First-principles data

| crystal | space group | theory | average Bader volume of Ca [Å³] | average Bader volume of Ni [Å³] | average Bader volume of Cu [Å³] | average Bader volume of P [Å³] |
|---|---|---|---|---|---|---|
| Ca3Ni2Cu2P4 | P-3m1 | DFT-r2SCAN | 13.1 | 13.7 | 15.7 | 23.2 |